Computed values

1. GaIn3Sb2PAs (Pm): HSE06 hybrid DFT (remark: doubtful: it includes the strain energy of another functional's geometry) alloy formation enthalpy from the Pm parent compounds GaIn₃P₃As and GaIn₃Sb₃As 29.38 meV/atom
2. GaIn3SbP2As (Cm): DFT (PBEsol) alloy formation enthalpy from the Pm parent compounds GaIn₃P₃As and GaIn₃Sb₃As 28.99 meV/atom